DFT results

Formula & Symmetry & System & Functional & Remark & Result \\
\hline
4H-SiC & P6$_3$mc, no. 186 & As$_{\mathrm{Si}}$-C$_{\mathrm{Si}}$, 4H polytype, charge +1, C1 symmetry, local vibrational mode: the 3rd highest of 6 found about its light atoms, mostly of atoms other than the defect's C, in a phonon gap & r2SCAN meta-GGA & its lab check passed, but had no case like this; the defect has a further local mode, which wasn't calculated & harmonic wavenumber ν̃ 700 cm-1; harmonic vibrational wavenumber after ¹²C → ¹³C isotopic substitution of the defect's C 700 cm-1 \\
gaseous TeOF2 & - & name: difluorooxotellurium & CCSD(T)//ωB97X-D3(BJ) & not checked against measurements & vertical IP 11.65 eV; AIE 11.16 eV; vertical electron affinity 0.53 eV; vertical detachment energy of the anion 3.35 eV \\